Computed values

Compound, Symmetry, System, Method, Theoretical direct band gap [eV]
Al4PSb3, P-4m2, "+3% shear, axes [001] and [110]", GW (G0W0@PBE), 1.296
Ga8TeSe7, P3m1, "(0001) biaxial strain, ε∥ = -2.4%, ε⊥ = 0", HSE06@PBE, 1.273